Calculated properties

half-Heusler MnNiSb by revTPSS => magnetic moment 1.33 μB per atom; vs measured: saturation moment per atom 1.31 μB (cubic)